Simulation summary

Q: What does HSE06 ΔSCF on r2SCAN+rVV10 geometries give for a surface Zr atom (bonded to 6 O and H; 1.1 Å below the adsorbate-free surface's top heavy atom) beside intact adsorbed SiH2(NEt2)2 on bare monoclinic ZrO2(-111) (coverage 0.75 per nm²) (remark: its lab check passed, but had no case like this; less sure for a transition metal in a compound)?
A: The zirconium 3d5/2 core-electron binding energy shift (ΔCEBE) from the same level in the substrate is 0.09 eV.

Q: What does r2SCAN ΔSCF on r2SCAN+rVV10 geometries give for a Zr atom (in C6H17N3Zr; bonded to 3 N and C, and to 2 O of the surface) of the adsorbed product of the step O-Zr(NMe2)3* + O → O-Zr(NMe2)2(NMeCH2)* + OH (earlier: Zr(NMe2)4 binds at O-H and loses NMe2 as HNMe2) on α-cristobalite SiO2(101) with 4.9 single silanols per nm² (coverage 0.61 per nm²) (remark: not checked against measurements; the product may have lower forms; less sure for a transition metal in a compound)?
A: The ΔE_B(Zr 3d5/2) vs. Zr bonded to 4 N in the free Zr(NMe2)4 molecule is 0.77 eV, the initial-state part of the Zr 3d5/2 shift (relative to Zr bonded to 4 N in gaseous Zr(NMe2)4) is 1.31 eV and the final-state (screening) part of the Zr 3d5/2 shift (relative to Zr bonded to 4 N in gaseous Zr(NMe2)4) is -0.54 eV.